DFT results

Zn2Ge2As3P (space group C2), O on As's site, site 2a at 0 0.74 0 / HSE06 / (+/−) level relative to the valence band maximum 0.67 eV / (+/−) level's depth below the conduction band minimum 0.68 eV
As$_2$O$_9$Sr$_2$V(010) slab (space group Cc), terminated by 2 O over Sr and As, from the bulk band edges / r2SCAN+U / ionization potential (IP) 5.8 eV
monoclinic HfO$_2$ (space group P2$_1$/c), S$_{O}$–Cu$_{i}$ / HSE06 (remark: S_O–Cu_i(+6) may not be converged; a level of S_O–Cu_i may be missing) / total magnetization for charge state q = +6 1 Bohr magnetons
monoclinic O$_2$Zr (space group P2$_1$/c), C$_{O}$–F$_{i}$ / HSE06 (remark: C_O–F_i(+2) can rearrange into a lower defect; C_O–F_i(0) can rearrange into a lower defect; the host may rearrange around C_O–F_i(0); C_O–F_i can rearrange into a lower defect) / (2+/0) level relative to the valence band maximum 3.03 eV / (2+/0) level's depth below the conduction band minimum 2.18 eV
GdAl$_{0.25}$Ga$_{0.75}$O$_3$ (space group Pnma), randomly mixed alloy / r²SCAN / mean abs. μ$_{spin}$ in Gd spheres 6.86 Bohr magnetons
K-phase YSiO2N (space group C2/c), C on O's site, site 8f at 0.16 0.48 0.7 / r2SCAN with HSE06 band edges (remark: By its imaginary polar vibration the perfect crystal would distort at 0 K, and these numbers are for the undistorted form) / number of singly occupied orbitals in the +4 charge state 0.00 / number of singly occupied orbitals in the +3 charge state 1 / number of singly occupied orbitals in the +2 charge state 2 / number of singly occupied orbitals in the +1 charge state 1 / number of singly occupied orbitals in the 0 charge state 0.00 / number of singly occupied orbitals in the -1 charge state 1
CaCo$_{0.75}$Mg$_{0.25}$Si$_2$O$_6$ (space group C2/c), randomly mixed alloy / HSE06 / theoretical electronic band gap 4.8 eV
CoO$_4$S (space group Cmcm) / r2SCAN+U / theoretical minimum direct energy gap 3.64 eV
EuF2 (space group Fm-3m), (111) surface, ending in F over Eu / r²SCAN / electron work function 1.6 eV
BiCa$_2$GaO$_6$ (space group P2$_1$/c), Ga$_{Ca}$ defect / r2SCAN with HSE06 band edges (remark: further charges may be stable) / (+/−) level relative to the valence band maximum 2.72 eV / (+/−) level's depth below the conduction band minimum 0.02 eV
P$_2$S$_6$Te (space group R3), F$_{S}$ defect, Wyckoff 9b, (x, y, z) = (0, 0.68, 0.14) / HSE06 / (+/0) level relative to the valence band maximum 1.13 eV / (+/0) level's depth below the conduction band minimum 0.86 eV / (0/−) level relative to the valence band maximum 1.43 eV / (0/−) level's depth below the conduction band minimum 0.57 eV
Cd$_3$MgO$_4$ (space group P$\bar{4}$3m) / r2SCAN with HSE06 band edges / Fermi-level limit for hole doping measured upward from the top of the valence band 0.46 eV / n-type doping limit below the CBM -2.43 eV